Calculated properties

Within a collision-limit estimate on CCSD(T)//PBE0-D3(BJ), the gas-phase reaction BCpCl2 → BCl2 + Cp (remark: not checked against measurements) is found to have a log10 of an upper bound on the high-pressure rate constant in s⁻¹ (200 °C) of -20.2, a log10 of an upper bound on the high-pressure rate constant in s⁻¹ (300 °C) of -13.3 and a log10 of an upper bound on the high-pressure rate constant in s⁻¹ (400 °C) of -8.4.
the gas-phase reaction MoCl5(NH2Me) → MoCl5 + MeNH2 was studied in a collision-limit estimate on ωB97M-V//PBE0-D3(BJ) (remark: not checked against measurements), where its log10 of an upper bound on the high-pressure rate constant in s⁻¹ (200 °C) equals 5.3, its log10 of an upper bound on the high-pressure rate constant in s⁻¹ (300 °C) equals 7.6 and its log10 of an upper bound on the high-pressure rate constant in s⁻¹ (400 °C) equals 9.2.
Within a collision-limit estimate on ωB97M(2)//PBE0-D3(BJ), the gas-phase reaction GaMe2(CH2tBu) → GaMe2 + CH2tBu (remark: not checked against measurements) is found to have a log10 of an upper bound on the high-pressure rate constant in s⁻¹ (200 °C) of -14.6, a log10 of an upper bound on the high-pressure rate constant in s⁻¹ (300 °C) of -8.6 and a log10 of an upper bound on the high-pressure rate constant in s⁻¹ (400 °C) of -4.4.
Within a collision-limit estimate on ωB97M-V//PBE0-D3(BJ), the gas-phase reaction LuF3 → LuF2 + F (remark: not checked against measurements) is found to have a log10 of an upper bound on the high-pressure rate constant in s⁻¹ (200 °C) of -52.4, a log10 of an upper bound on the high-pressure rate constant in s⁻¹ (300 °C) of -40.3 and a log10 of an upper bound on the high-pressure rate constant in s⁻¹ (400 °C) of -31.8.